According to DFT-PBEsol, SrBa₂Sb₂ [P3̄m1] has an elastic constant C33 of 45.95 GPa, an elastic constant C44 of 14.99 GPa, a Poisson's ratio (Hill) of 0.312, a v_L (polycrystal) of 3.056 km/s, a polycrystalline transverse sound velocity of 1.596 km/s and a Debye temperature from elastic constants of 154.1 K. At the DFT-PBEsol level, Cu₂Ru₃TaTi₄ [R3m] shows an elastic constant C33 of 327.4 GPa, an elastic constant C44 of 44.68 GPa, a Poisson's ratio (Hill) of 0.385, a v_L (polycrystal) of 5.399 km/s, a polycrystalline transverse sound velocity of 2.339 km/s and a Debye temperature from elastic constants of 323.6 K. At the DFT-PBEsol level, ZrCuP₂ [P4/nmm] shows an elastic constant C33 of 229.8 GPa, an elastic constant C44 of 64.70 GPa, a Poisson's ratio (Hill) of 0.294, a v_L (polycrystal) of 6.337 km/s, a polycrystalline transverse sound velocity of 3.425 km/s and a Debye temperature from elastic constants of 465.5 K. At the rVV10 level, Ta₃Te₂ [I4/mmm] shows an elastic constant C33 of 66.55 GPa, an elastic constant C44 of 8.26 GPa and a Poisson's ratio (Hill) of 0.310.